single Ag atom adsorbed on the Cu(110) surface at a biaxial tensile strain of 1.5% by r2SCAN+rVV10 -> d_min(adatom–Cu) at the saddle point of the lowest-energy hopping path 2.46 Å, height above the topmost atom of the clean surface at the saddle point of the lowest-barrier hop 1.37 Å, Bader charge at the saddle point of the lowest-barrier hop -0.03 e, magnitude of the adatom's Hirshfeld magnetic moment (spin only) at the easiest hop's transition state 0.00 μ_B